| Formula | Space group | System | Functional | Remark | Result |
|---|---|---|---|---|---|
| YSc2In2N5 | R3m | +3% biaxial strain in the (0001) plane, other dimensions held | PET-MAD-S 1.6 (machine-learned potential) | - | energy relative to the unstrained cell 30.20 meV/atom; mean in-plane stress, positive in tension 12.24 GPa |
| Sc5N4P | R-3m | +1.5% biaxial strain in the (11-20) plane | MACE-MPA-0 (machine-learned potential) | - | energy relative to the unstrained cell 6.040 meV/atom; mean in-plane stress, positive in tension 4.899 GPa |
| LiBaBi | P-62m | +2% uniaxial strain along [0001], other dimensions held | PBE+D3 | - | energy relative to the unstrained cell 2.364 meV/atom; uniaxial stress, positive in tension 1.093 GPa |
| LaYO3 | P3m1 | -2.25% uniaxial strain along [1-100] | PBE | - | energy relative to the unstrained cell 0.926 meV/atom; uniaxial stress, positive in tension -1.039 GPa |
| Co2SiO4 (cobalt orthosilicate) | Fd-3m | +3% biaxial strain in the (001) plane | SevenNet-l3i5 (machine-learned potential) | - | energy relative to the unstrained cell 3.963 meV/atom; mean in-plane stress, positive in tension 3.615 GPa |
| ordered Hf1.5Zr1.5N2O3 | Cm | +3% uniaxial strain along [010] | r²SCAN | - | energy relative to the unstrained cell 8.953 meV/atom; uniaxial stress, positive in tension 6.954 GPa |
| GaAs (gallium arsenide) | - | +1.2% biaxial strain in the (110) plane | bond-order (force field) | - | energy relative to the unstrained cell 2.987 meV/atom; mean in-plane stress, positive in tension 1.737 GPa |
| ordered HfSe0.75S1.25 | - | 2D sheet, +2.4% biaxial strain in its plane | PBEsol | doubtful | energy relative to the unstrained cell 11.02 meV/atom |
| WTe2 (tungsten ditelluride) | - | 2D sheet, +0.5% biaxial strain in its plane | r²SCAN | - | energy relative to the unstrained cell 0.607 meV/atom; mean in-plane stress, positive in tension 0.560 N/m |
| ordered Sn1.5Ge1.5N4 | P-6 | +1% biaxial strain in the (0001) plane | PBE | - | energy relative to the unstrained cell 1.995 meV/atom; mean in-plane stress, positive in tension 2.378 GPa |
| ZrP2S6 | Fdd2 | +2.4% biaxial strain in the (100) plane | PET-MAD-S 1.6 (machine-learned potential) | - | energy relative to the unstrained cell 3.726 meV/atom; mean in-plane stress, positive in tension 0.904 GPa |
| TiV2NbO8 | Pm | +4.5% shear strain between [010] and [100] | PET-OMat-S (machine-learned potential) | doubtful | energy relative to the unstrained cell 2.430 meV/atom; shear stress 0.966 GPa |
| orthorhombic nickel germanide | - | +3% shear strain between [001] and [100] | SevenNet-0 (machine-learned potential) | - | energy relative to the unstrained cell 2.142 meV/atom; shear stress 1.681 GPa |
| Bi2AuCuS4 | Pm | +1.5% biaxial strain in the (001) plane, other dimensions held | PBEsol | - | energy relative to the unstrained cell 4.964 meV/atom; mean in-plane stress, positive in tension 2.409 GPa |
| Na6AsPSe8 | P-4 | -1.5% biaxial strain in the (001) plane | PBEsol | - | energy relative to the unstrained cell 1.664 meV/atom; mean in-plane stress, positive in tension -0.630 GPa |
| Ta2VN3 | P-6 | -2.25% biaxial strain in the (0001) plane | LDA | - | energy relative to the unstrained cell 24.44 meV/atom; mean in-plane stress, positive in tension -17.10 GPa |
| ordered FeGe0.25Si0.75 | R3 | +3% biaxial strain in the (0001) plane, other dimensions held | PBEsol | - | energy relative to the unstrained cell 31.00 meV/atom; mean in-plane stress, positive in tension 13.90 GPa |
| CdCl2 (cadmium chloride) | R-3m | -0.75% uniaxial strain along [1-100] | PBE+D3(BJ) | - | energy relative to the unstrained cell 0.253 meV/atom; uniaxial stress, positive in tension -0.321 GPa |
| monoclinic LiYO2 | P2_1/c | +1.2% biaxial strain in the (001) plane | PBE | - | energy relative to the unstrained cell 1.748 meV/atom; mean in-plane stress, positive in tension 1.966 GPa |
| rutile germanium dioxide | - | -2% uniaxial strain along [100] | PBEsol+D3(BJ) | - | energy relative to the unstrained cell 2.014 meV/atom; uniaxial stress, positive in tension -3.542 GPa |
| Al2Cu | P-3m1 | +2.4% biaxial strain in the (0001) plane | EAM (force field) | - | energy relative to the unstrained cell 11.40 meV/atom; mean in-plane stress, positive in tension 5.316 GPa |
| ordered Sn0.5Ge0.5O2 | Pmn2_1 | +2% uniaxial strain along [100], other dimensions held | rigid-ion Morse (force field) | - | energy relative to the unstrained cell 5.603 meV/atom; uniaxial stress, positive in tension 8.236 GPa |
| CuCo7 | P4/mmm | -1.5% biaxial strain in the (001) plane | MACE-MPA-0 (machine-learned potential) | - | energy relative to the unstrained cell 4.051 meV/atom; mean in-plane stress, positive in tension -4.118 GPa |
| Fe (iron) | I4/mmm | -2% biaxial strain in the (100) plane | PET-OMat-S (machine-learned potential) | doubtful | energy relative to the unstrained cell 11.18 meV/atom; mean in-plane stress, positive in tension -9.921 GPa |
| MgZnO2 | R3m | -0.75% biaxial strain in the (10-10) plane | PET-OMAD-S (machine-learned potential) | - | energy relative to the unstrained cell 0.787 meV/atom; mean in-plane stress, positive in tension -1.397 GPa |
| ordered Hf0.4Zr0.6O2 | R-3m | +3% biaxial strain in the (11-20) plane, other dimensions held | PBE | doubtful | energy relative to the unstrained cell 30.83 meV/atom |
| Ta3CN2 | Amm2 | -1.5% biaxial strain in the (001) plane, other dimensions held | MACE-MPA-0 (machine-learned potential) | - | energy relative to the unstrained cell 11.59 meV/atom; mean in-plane stress, positive in tension -11.35 GPa |
| BiIr2NbS8 | Pmn2_1 | -2% biaxial strain in the (001) plane | PBE+D3(BJ) | - | energy relative to the unstrained cell 10.04 meV/atom; mean in-plane stress, positive in tension -4.105 GPa |
| W2GeSi3 | Amm2 | +1% uniaxial strain along [100] | MACE-MPA-0 (machine-learned potential) | - | energy relative to the unstrained cell 2.206 meV/atom; uniaxial stress, positive in tension 5.061 GPa |
| B19 TiPd | Pmma | +3% uniaxial strain along [010] | PET-MAD-S 1.6 (machine-learned potential) | - | energy relative to the unstrained cell 7.311 meV/atom; uniaxial stress, positive in tension 4.610 GPa |
| ordered Ba0.5Sr0.5RuO3 | Amm2 | +1% uniaxial strain along [100] | MACE-MPA-0 (machine-learned potential) | - | energy relative to the unstrained cell 0.769 meV/atom; uniaxial stress, positive in tension 1.831 GPa |
| Cd2SeTe | P-4m2 | -1.6% biaxial strain in the (001) plane | PBEsol | - | energy relative to the unstrained cell 2.357 meV/atom; mean in-plane stress, positive in tension -0.702 GPa |